Formula & Case & Theory & Remark & Minimum bond distance r$_{min}$(N–Si) [Å] & Maximum N–Si bond length [Å] \\
\hline
a-Si$_3$N$_4$ surface at coverages of 4.3 nm⁻² for NH$_2$ and 4.3 nm⁻² for NH & surface N atom (bonded to 4 Si; 4.0 Å below the adsorbate-free surface's top heavy atom) beside reacted NF3 (split into N2 (with N from the slab, with no bond to the surface), 2 × F (on Si) and HF (with H from the slab, with no bond to the surface)), coverage 0.86 per nm² & r2SCAN+rVV10 & one small patch, and a learned potential made the glass; the surface is metastable, as it has a lower form; other products may be lower & 1.78 & 1.92 \\